Simulation summary

crystal; symmetry; system; functional; result
Ca3SnI8; P3m1; ε_biax = -0.5% in the (0001) plane; rev-vdW-DF2; "lattice constant a 4.447 Å; lattice constant c 28.06 Å; density 4.335 g/cm³; mean distance to the nearest neighbour 3.144 Å; shortest distance from I to its first shell of neighbours 3.127 Å; longest distance from I to its first shell of neighbours 3.195 Å"
In4P2AsSb; P-4m2; ε_biax = -0.75% in the (001) plane; PBEsol; "lattice constant a 4.276 Å; lattice constant c 12.29 Å; density 5.307 g/cm³; mean distance to the nearest neighbour 2.604 Å; shortest distance from As to its first shell of neighbours 2.629 Å; longest distance from As to its first shell of neighbours 2.629 Å"
WS3; P6/mmm; 2 GPa; PBEsol; "lattice constant a 8.947 Å; lattice constant c 4.604 Å; density 4.370 g/cm³; mean distance to the nearest neighbour 2.308 Å; shortest distance from S to its first shell of neighbours 2.302 Å; longest distance from S to its first shell of neighbours 2.314 Å"
L10 PdNi; P4/mmm; -; PBEsol; "lattice constant a 2.660 Å; lattice constant c 3.559 Å; density 10.88 g/cm³; mean distance to the nearest neighbour 2.590 Å"